First-principles data

With rVV10, we obtain for D019 Ir3W a D(E) averaged from about 0.4 eV below to about 0.4 eV above EF of 0.621 states/eV per atom.